First-principles data

According to MACE-MPA-0 (machine-learned potential), monoclinic LaN2 (space group C2/c) has a VRH shear modulus G of 30.27 GPa, a polycrystalline Young's modulus (Hill) of 78.30 GPa, a Poisson's ratio (Voigt–Reuss–Hill average) of 0.293, a speed of sound (longitudinal, polycrystalline) of 4.204 km/s, a shear sound speed (polycrystalline) of 2.273 km/s and a θD from elastic constants of 301.2 K.